| crystal | symmetry | theory | unit-cell parameter a [Å] | cell parameter along the b axis [Å] | unit-cell parameter c [Å] | ρ [g/cm3] | avg. NN distance rNN [Å] | average distance d_avg from Cl to the 2 nearest atoms [Å] |
|---|---|---|---|---|---|---|---|---|
| BrCl | Cmcm | r2SCAN+D3(BJ) | 6.458 | 4.610 | 7.700 | 3.342 | 2.395 | 2.395 |